{"formula": "tetragonal strontium titanate", "sg": "I4/mcm", "case": "vanadium-for-Ti substitution, N↑ − N↓ equivalent to 0 μB at q = +1 and 1 μB at q = 0", "xc": "DD-r2SCAN", "remark": "depends on the cell's size; may include a distortion of the host itself; such values missed their lab check", "Franck–Condon energy EFC in final charge state +1, from the ground-state geometry of initial charge state 0 [eV]": 1.13, "mean number of phonons emitted (Huang–Rhys factor) on relaxing in charge state +1 from the charge 0 geometry": 24, "effective phonon frequency ħΩ for charge state +1 in the +1/0 configuration coordinate diagram [meV]": 40, "Franck–Condon energy EFC in final charge state 0, from the ground-state geometry of initial charge state +1 [eV]": 1.18, "mean number of phonons emitted (Huang–Rhys factor) on relaxing in charge state 0 from the charge +1 geometry": 28, "effective phonon frequency ħΩ for charge state 0 in the +1/0 configuration coordinate diagram [meV]": 35}